Simulation summary

crystal	system	theory	remark	result
uncoated rutile-phase TiO2(110)	ordered monolayer of the carboxylic acid C12H24O3 (R-COOH → RCOO* + H*, R = 11-hydroxyundecyl, H* on a surface anion), 2-molecule cell, 5.23 molecules/nm²	r²SCAN+rVV10 on rev-vdW-DF2 geometries	not checked against measurements; sensitive to the slab's thickness; not every molecule is bonded to the surface; protons moved, so the layer isn't quite the equation's product	reaction energy per molecule relative to the uncoated surface and gas-phase molecules (negative = favorable) -2.48 eV
clean Cu(110)	ordered monolayer of the carboxylic acid C7H6O2 (R-COOH → RCOO* + ½ H2, R = phenyl), 2-molecule cell, 4.46 molecules/nm²	BEEF-vdW on rev-vdW-DF2 geometries	not checked against measurements; a thicker slab binds a little more weakly	reaction energy per molecule relative to the uncoated surface and gas-phase molecules (negative = favorable) -1.16 eV
bare tetragonal SrTiO3(001), SrO-ended	ordered monolayer of the amine C12H27N (R-NH2 → RNH2*, R = dodecyl), 4.95 molecules per nm², 3 per cell	rev-vdW-DF2	not checked against measurements	reaction energy per molecule relative to the uncoated surface and gas-phase molecules (negative = favorable) -1.66 eV; SAM formation energy per area vs the unfunctionalized surface and gas-phase precursor (favorable when negative) -8.2 eV/nm²
uncoated GaN(10-10) substrate	ordered monolayer of the phosphonic acid C11H23O3P (R-PO(OH)2 → RPO3H* + H*, R = undec-10-enyl, H* on a surface anion), 1-molecule cell, 3.04 molecules/nm²	rev-vdW-DF2	not checked against measurements; protons moved, so the layer isn't quite the equation's product	reaction energy per molecule relative to the uncoated surface and gas-phase molecules (negative = favorable) -5.83 eV; SAM formation energy per area vs the unfunctionalized surface and gas-phase precursor (favorable when negative) -17.7 eV/nm²
α-Al2O3 (surface orientation (1-102), no adsorbates)	ordered monolayer of the amine C12H27N (R-NH2 → RNH2*, R = dodecyl), 1-molecule cell, 4.11 molecules/nm²	BEEF-vdW on rev-vdW-DF2 geometries	not checked against measurements	reaction energy per molecule relative to the uncoated surface and gas-phase molecules (negative = favorable) -2.05 eV
clean Pt(111)	ordered monolayer of the alcohol C12H26O (R-OH → RO* + ½ H2, R = dodecyl), 1-molecule cell, 5 molecules/nm²	optB88-vdW on rev-vdW-DF2 geometries	not checked against measurements	reaction energy per molecule relative to the uncoated surface and gas-phase molecules (negative = favorable) -0.97 eV
clean Re(0001)	ordered monolayer of the amine C8H19N (R-NH2 → RNH2*, R = octyl), 1-molecule cell, 3.81 molecules/nm²	r²SCAN+rVV10 on rev-vdW-DF2 geometries	not checked against measurements	reaction energy per molecule relative to the uncoated surface and gas-phase molecules (negative = favorable) -1.77 eV; work function of the unfunctionalized surface 5.18 eV
clean Rh(111)	ordered monolayer of the alkyne C10H18 (R-C≡CH → RCC* + ½ H2, R = octyl), 1-molecule cell, 4.02 molecules/nm²	optB88-vdW on rev-vdW-DF2 geometries	not checked against measurements	reaction energy per molecule relative to the uncoated surface and gas-phase molecules (negative = favorable) -2.74 eV
clean Ni(111)	ordered monolayer of the amine C10H6F17N (R-NH2 → RNH2*, R = 1H,1H,2H,2H-perfluorodecyl), 1-molecule cell, 2.4 molecules/nm²	BEEF-vdW on rev-vdW-DF2 geometries	not checked against measurements	reaction energy per molecule relative to the uncoated surface and gas-phase molecules (negative = favorable) -1.57 eV; work function of the unfunctionalized surface 5.27 eV
uncoated NiAl(110) substrate	ordered monolayer of the sulfonic acid C12H26O3S (R-SO3H → RSO3* + ½ H2, R = dodecyl), 1-molecule cell, 4.33 molecules/nm²	BEEF-vdW on rev-vdW-DF2 geometries	not checked against measurements	reaction energy per molecule relative to the uncoated surface and gas-phase molecules (negative = favorable) -2.41 eV; work function of the unfunctionalized surface 4.93 eV
clean Ag(111)	ordered monolayer of the amine C18H39N (R-NH2 → RNH2*, R = octadecyl), 2-molecule cell, 5.56 molecules/nm²	BEEF-vdW on rev-vdW-DF2 geometries	not checked against measurements; not every molecule is bonded to the surface	reaction energy per molecule relative to the uncoated surface and gas-phase molecules (negative = favorable) -1.30 eV
clean W(110)	ordered monolayer of the phosphonic acid C6H2F5O3P (R-PO(OH)2 → RPO3H* + ½ H2, R = pentafluorophenyl), 2-molecule cell, 3.54 molecules/nm²	r²SCAN+rVV10 on rev-vdW-DF2 geometries	not checked against measurements	reaction energy per molecule relative to the uncoated surface and gas-phase molecules (negative = favorable) -3.22 eV; work function of the unfunctionalized surface 5.02 eV
uncoated AlN(10-10) substrate	ordered monolayer of the phosphonic acid C12H27O3P (R-PO(OH)2 → RPO3H* + H*, R = dodecyl, H* on a surface anion), 2-molecule cell, 2.59 molecules/nm²	optB88-vdW on rev-vdW-DF2 geometries	not checked against measurements; protons moved, so the layer isn't quite the equation's product	reaction energy per molecule relative to the uncoated surface and gas-phase molecules (negative = favorable) -7.87 eV
bare WC(0001), ending in W	ordered monolayer of the phosphonic acid C6H7O3P (R-PO(OH)2 → RPO3H* + ½ H2, R = phenyl), 1-molecule cell, 3.42 molecules/nm²	r²SCAN+rVV10 on rev-vdW-DF2 geometries	not checked against measurements	reaction energy per molecule relative to the uncoated surface and gas-phase molecules (negative = favorable) -2.96 eV; work function of the unfunctionalized surface 5.14 eV
clean Ta(110)	ordered monolayer of the thiol C11H24OS (R-SH → RS* + ½ H2, R = 11-hydroxyundecyl), 2-molecule cell, 3.72 molecules/nm²	rev-vdW-DF2	not checked against measurements	reaction energy per molecule relative to the uncoated surface and gas-phase molecules (negative = favorable) -3.75 eV; SAM formation energy per area vs the unfunctionalized surface and gas-phase precursor (favorable when negative) -14.0 eV/nm²; work function of the unfunctionalized surface 5.06 eV
uncoated TiN(100) substrate	ordered monolayer of the thiol C6H5F9S (R-SH → RS* + ½ H2, R = 1H,1H,2H,2H-perfluorohexyl), 2-molecule cell, 3.74 molecules/nm²	r²SCAN+rVV10 on rev-vdW-DF2 geometries	not checked against measurements	reaction energy per molecule relative to the uncoated surface and gas-phase molecules (negative = favorable) -1.80 eV; work function of the unfunctionalized surface 2.78 eV
α-quartz SiO2(0001) with 9.7 geminal silanols per nm²	ordered monolayer of the silanetriol C11H27NO3Si (O-H* + R-Si(OH)3 → O-Si(OH)2R* + H2O, R = 11-aminoundecyl), 3.25 molecules per nm², 2 per cell	r²SCAN+rVV10 on rev-vdW-DF2 geometries	not checked against measurements; the silanes aren't cross-linked	reaction energy per molecule relative to the uncoated surface and gas-phase molecules (negative = favorable) -1.42 eV
bare RuAl(110)	ordered monolayer of the thiol C6H6S (R-SH → RS* + ½ H2, R = phenyl), 3.19 molecules per nm², 2 per cell	BEEF-vdW on rev-vdW-DF2 geometries	not checked against measurements; r2SCAN+rVV10's magnetism here may be an artefact; a ring has leant over, and binds through its carbons	reaction energy per molecule relative to the uncoated surface and gas-phase molecules (negative = favorable) -1.97 eV
bare MgO(100)	ordered monolayer of the carboxylic acid C13H26O2 (R-COOH → RCOO* + H*, R = dodecyl, H* on a surface anion), 3.25 molecules per nm², 2 per cell	rev-vdW-DF2	not checked against measurements	reaction energy per molecule relative to the uncoated surface and gas-phase molecules (negative = favorable) -2.28 eV; SAM formation energy per area vs the unfunctionalized surface and gas-phase precursor (favorable when negative) -7.4 eV/nm²
adsorbate-free β-phase Ga2O3(010)	ordered monolayer of the amine C6H7N (R-NH2 → RNH2*, R = phenyl), 2-molecule cell, 2.91 molecules/nm²	BEEF-vdW on rev-vdW-DF2 geometries	not checked against measurements; the uncoated surface has a lower, rebuilt form	reaction energy per molecule relative to the uncoated surface and gas-phase molecules (negative = favorable) -1.39 eV
uncoated rutile-phase SnO2(110)	ordered monolayer of the amine C18H39N (R-NH2 → RNH2*, R = octadecyl), 1-molecule cell, 2.33 molecules/nm²	BEEF-vdW on rev-vdW-DF2 geometries	not checked against measurements; sensitive to the slab's thickness	reaction energy per molecule relative to the uncoated surface and gas-phase molecules (negative = favorable) -2.72 eV
clean Al(111)	ordered monolayer of the sulfonic acid C8H18O3S (R-SO3H → RSO3* + ½ H2, R = octyl), 1-molecule cell, 3.63 molecules/nm²	BEEF-vdW on rev-vdW-DF2 geometries	not checked against measurements; a thicker slab binds a little more weakly	reaction energy per molecule relative to the uncoated surface and gas-phase molecules (negative = favorable) -2.59 eV
bare monoclinic HfO2(001) substrate	ordered monolayer of the carboxylic acid C13H23F3O2 (R-COOH → RCOO* + H*, R = 12,12,12-trifluorododecyl, H* on a surface anion), 1-molecule cell, 3.79 molecules/nm²	r²SCAN+rVV10 on rev-vdW-DF2 geometries	not checked against measurements; the surface may rebuild to a lower form; includes a rearrangement of the surface	reaction energy per molecule relative to the uncoated surface and gas-phase molecules (negative = favorable) -3.72 eV
bare Au(111)	ordered monolayer of the carboxylic acid C11H5F17O2 (R-COOH → RCOO* + ½ H2, R = 1H,1H,2H,2H-perfluorodecyl), 2.75 molecules per nm², 1 per cell	rev-vdW-DF2	not checked against measurements; without the herringbone reconstruction	reaction energy per molecule relative to the uncoated surface and gas-phase molecules (negative = favorable) -0.31 eV; SAM formation energy per area vs the unfunctionalized surface and gas-phase precursor (favorable when negative) -0.9 eV/nm²; work function of the unfunctionalized surface 5.47 eV
clean Co(0001)	ordered monolayer of the carboxylic acid C8H8O2 (R-COOH → RCOO* + ½ H2, R = benzyl), 2-molecule cell, 4.76 molecules/nm²	optB88-vdW on rev-vdW-DF2 geometries	not checked against measurements	reaction energy per molecule relative to the uncoated surface and gas-phase molecules (negative = favorable) -1.66 eV
uncoated rutile-phase GeO2(110)	ordered monolayer of the sulfonic acid C12H26O3S (R-SO3H → RSO3* + H*, R = dodecyl, H* on a surface anion), 2-molecule cell, 3.74 molecules/nm²	r²SCAN+rVV10 on rev-vdW-DF2 geometries	not checked against measurements; sensitive to the slab's thickness	reaction energy per molecule relative to the uncoated surface and gas-phase molecules (negative = favorable) -3.28 eV
clean h-La2O3(0001) surface	ordered monolayer of C6H6O (R-OH → RO* + H*, R = phenyl, H* on a surface anion), 2-molecule cell, 2.99 molecules/nm²	rev-vdW-DF2	not checked against measurements; includes a rearrangement of the surface	reaction energy per molecule relative to the uncoated surface and gas-phase molecules (negative = favorable) -1.67 eV; SAM formation energy per area vs the unfunctionalized surface and gas-phase precursor (favorable when negative) -5.0 eV/nm²